Calculated properties

[HISS] V_O defect in the interface region of a-HfO2 on a-In2O3, d_int = 0.6 Å (in a-In2O3, from interface #1) (remark: one site in one model; shallow levels aren't counted; a lower structure may be missing): stable charge with the Fermi level at the VBM of amorphous In2O3 = 2 e, stable charge with the Fermi level at the CBM of amorphous In2O3 = 0.00 e